Computed values

At the DFT-r2SCAN level, the Er-Ag-Sn compound Er3Ag4Sn4 (Immm) shows a cell volume per atom of 22.8 Å³ per atom.
According to DFT-r2SCAN, Cr2P5O16 (P2/c) (remark: the magnetic order is undecided) has a largest atomic magnetic moment of 2.07 μB, a J_s of 0.19 T and an E(lowest non-FM order) − E(FM) of 0.0 meV per magnetic atom.
At the HSE06 with spin-orbit coupling where it matters, at 300 K level, the thallium tantalum selenide TlTaSe3 (Pnma) shows a hole density-of-states effective mass (HSE06) of 2.40 m_0.
According to DFT-HSE06, BiRhTe (P213) has a calculated electronic band gap of 0.38 eV.
At the band alignment (HSE06, as a correction to r2SCAN+rVV10) level, the (10-12) surface of Ca2VO3 (P-3m1) shows a minimum band offset relative to CdTe (HSE06) of -3.44 eV, a HSE06 hole injection barrier from CdTe at the lowest-energy surface of -3.44 eV and a conduction-band discontinuity with respect to CdTe (HSE06 hybrid functional, lowest-energy surface) of 4.89 eV.
According to DFT-r2SCAN, the (11-20) surface of Mn2Co3Al (P-3m1) has an E_surf of 2.35 J/m².
At the DFT-r2SCAN level, a dilute Cu dopant in Nb-Pt compound Nb4Pt (C2/m) shows a solution energy of Cu of 0.33 eV, a solution energy of Cu at the solubility limit of 0.33 eV, a volume change per Cu solute atom of -1.9 Å3 and a heat of solution at saturation minus that from the element of 0.00 eV.
At the DFT-r2SCAN level, a dilute Sb dopant in Y20Si11Sb (Amm2) shows an enthalpy of solution of the dopant of -2.92 eV, a dopant ΔH_sol at saturation of 0.09 eV, a dopant relaxation volume of 8.1 Å3 and an E_b (solute–vacancy) of 0.00 eV.
At the the study of adsorption in BEEF-vdW (on RPBE's structures) level, the (001) face of epsilon-Cu3Sn (Pmmn) shows a BEEF-vdW ensemble spread of the S* binding energy of 0.17 eV.
At the DFT-r2SCAN level, the (110) face of barium gallium oxide Ba3GaO (Pm-3m) shows a WF of 2.07 eV.
At the r2SCAN+rVV10 level, the (11-1) face of Cu2Al2TeS3 (C2) shows an E_surf of 0.64 J/m².
At the r2SCAN+rVV10 level, the (105) face of Pr3SiS2 (Immm) shows an E_surf of 0.94 J/m².